We ran r²SCAN+rVV10 on t-phase ZrO2 (space group P42/nmc) with 12.5 cation% Ge (unstressed, disorder represented by a single Zr28Ge4O64 quasirandom cell) (remark: the tetragonal cell is distorted, and is tetragonal only on average) and found that its density is 6.020 g/cm3 and its effective polar phonon wavenumber is 243 1/cm.
When dicarbonyl(methylcyclopentadienyl)(nitrosyl)molybdenum adsorbed on a full inhibitor layer of acetic acid (bound by AcOH → C2H3O2* + ½ H2; 7.4 per nm²), less one molecule per cell, on clean tungsten (110) surface (A = 1.48 nm² per cell) is calculated with r²SCAN+rVV10 (remark: not checked against measurements), the non-dissociative adsorption energy (negative if bound) is -0.49 eV.
When the aqueous cleavage of the Si-O bond of SiF3-OSi(NH2)3 (a cluster model of silicon oxynitride) by OH⁻ (3 further explicit waters, etchant at 1 mol/L, associative path) is calculated with r²SCAN-D4/SMD//B3LYP-D4 (remark: this method missed its lab check), the Gibbs free energy of the product complex relative to the separated reactants at 25 °C is -61.9 kJ/mol.
When N substituting for one Ru atom at a depth of 4.6 Å in Ru(10-10) (structural relaxation displaces nitrogen from the site) is calculated with r²SCAN+rVV10 on rescaled rev-vdW-DF2 geometries (remark: the same calculation in rev-vdW-DF2 missed its lab check on pure metals), the substitution energy of N for Ru (N referenced to gas-phase NH3 minus 3/2 H2, Ru to solid Ru) is 4.27 eV.
We ran ωB97M-V//ωB97X-D3(BJ) on the gas-phase dissociation tBuSH⁺ → (CH3)2CSH + CH3⁺ (parent molecule: tert-butanethiol) (remark: not checked against measurements) and found that its energy of dissociation at 0 K is 4.32 eV.
When bis(diethylamino)silane adsorbed on a full inhibitor layer of butanethiol (bound by BuSH → C4H9S* + ½ H2; 5.9 per nm²) on clean molybdenum (110) surface (A = 1.54 nm² per cell) is calculated with r²SCAN+rVV10, the closest-contact distance r_min from adsorbate H to inhibitor H is 2.22 Å, the h(Si) of the precursor above the uppermost heavy atom of the unperturbed layer is 3.2 Å and the q_Bader of the adsorbed molecule is 0.01 e.
When the aqueous cleavage of the Si-N bond of Si(NH2)(OH)2-N(SiH3)2 (a cluster model of silicon nitride) by water (helped by H3PO4) (3 further explicit waters, etchant at 1 mol/L, associative path) is calculated with LC-ωPBE-D3(BJ)/SMD//B3LYP-D4 (remark: this method missed its lab check; the change with temperature is unreliable; ωB97M-V's Si-N barriers are far below those from measured etch rates), the log₁₀(k_TST/s⁻¹) per bond (80 °C, [etchant] = 1 M) is 8.7 and the log₁₀(k_TST/s⁻¹) per bond (160 °C, [etchant] = 1 M) is 7.5.
When an O atom (bonded to 2 Hf at 1.91 to 1.97 Å with an angle of 135°; 4.7 Å into the amorphous HfO2 from the electrode's outer plane) in a stack of a-HfO2/a-SiO2 capacitor with TiN(001) top and bottom electrodes and an extra 1.7 O atoms per nm² is calculated with r²SCAN (remark: one small model of the interface), the oxygen net charge from Bader partitioning of the ground-state density is -1.26 e and the on-site electron population difference, core-hole state minus ground state, in bands within ~1 eV of E_F is 0.00.
We ran B2GP-PLYP-D3(BJ)//ωB97X-D3(BJ) on gaseous SnMe2Cl2 (name: dichlorodimethyltin) (remark: not checked against measurements) and found that its VIE is 10.37 eV, its adiabatic ionisation potential (AIP) is 9.72 eV, its EA (adiabatic) is 1.10 eV and its VDE of the anion is 2.80 eV.
We ran HSE06 (relaxed in HSE06) on N on O's site in amorphous InGaZnO4 of low density (5.53 g/cm³) (at an O site originally bonded to Ga at 1.87 Å, In at 2.11 Å, In at 2.24 Å, In at 2.42 Å, Fermi level at the conduction band minimum, against ½N2 and ½O2) (remark: a learned potential made the glass; not checked against measurements, and a related check on crystals missed; one site in one model) and found that its E_f (q = 0) is 4.89 eV and its E_f (q = -1) is 3.80 eV.
When the surface step AlI* + H* → Al* + HI* on the Al/Rh-terminated RhAl(110) surface is calculated with optB88-vdW//rev-vdW-DF2 (remark: this method puts whole depositions too far uphill), the ΔE_rxn (species adsorbed separately) is 1.87 eV.
When the reaction RuH2F(g) + e⁻ → RuHF⁺(g) + H⁻(g) + e⁻ is calculated with ωB97M-V//ωB97X-D3(BJ) (remark: not checked against measurements; a species has a lower, rearranged form), the thermochemical reaction threshold ΔE(0 K) is 10.58 eV.